Calculated properties

We ran RPBE on the (112) facet of BaHo₂FeS₅ (I4/mcm, tetragonal) and found that its CO adsorption energy (RPBE) is -0.64 eV.